Calculated properties

[r²SCAN+rVV10] free-standing (011) slab of polar orthorhombic (Pca21) Hf0.5Zr0.5O2 with 16 cation layers, adsorbate-free, polar along c, Hf and Zr ordered in alternate layers (remark: not checked against measurements; it may have no barrier to the lower form; only metastable): avg. cation Bader charge, cation layer no. 13 from positive polar face = 2.67 e, avg. cation Bader charge, cation layer no. 14 from positive polar face = 2.67 e, avg. cation Bader charge, cation layer no. 15 from positive polar face = 2.65 e, avg. cation Bader charge, cation layer no. 16 from positive polar face = 2.61 e